crystal & space group & functional & result \\
\hline
monoclinic Cu$_{2}$F$_{2}$Na$_{2}$O$_{7}$P$_{2}$ & C2/c & HSE06 & sizes of the largest moments within atomic spheres (Cu) 0.79 μB \\
triclinic Ag$_{2}$As$_{4}$HO$_{14}$Rb$_{3}$ & P$\bar{1}$ & HSE06 & sizes of the largest moments within atomic spheres (Ag) 0.53 μB \\